Simulation summary

compound  functional  remark  result
cubic MgSe(100)/orthorhombic Rb2S3(010), lattice match 2  r²SCAN+rVV10  -  work of separation 0.460 J/m²; shortest distance across 2.72 Å; interface dipole 2.32 eV
cubic PdAs2(100)/tetragonal Ag2ZnSnS4(110), lattice match 2  r²SCAN+rVV10  this method failed a lab check: work of separation  work of separation 0.584 J/m²
R-3 CaPdF6(01-12) on P63/mmc MoSe2(0001)  r²SCAN+rVV10  -  work of separation 0.283 J/m²; shortest distance across 2.77 Å; interface dipole 1.13 eV
tetragonal Zn3P2(101)/hexagonal YSF(0001)  r²SCAN+rVV10  -  work of separation 0.663 J/m²; shortest distance across 1.97 Å; interface dipole -0.743 eV
Fm-3m ScAs(100) on P4/mmm TiAlN2(110) [rock salt (100)], fit 3  r²SCAN+rVV10  -  work of separation 0.978 J/m²; shortest distance across 2.66 Å; contact potential 1.85 eV
cubic LiZnN(110)/cubic GaAs(110)  r²SCAN+rVV10  -  work of separation 0.933 J/m²; shortest distance across 1.91 Å; interface dipole -1.30 eV
rhombohedral PdCoO2(0001)/hexagonal LaCu2(0001)  r²SCAN+rVV10  -  work of separation 5.07 J/m²; shortest distance across 2.22 Å; contact potential 5.13 eV
hexagonal Mg(0001)/hexagonal MoP(10-10)  r²SCAN+rVV10  -  work of separation 2.13 J/m²; shortest distance across 2.46 Å; contact potential -1.52 eV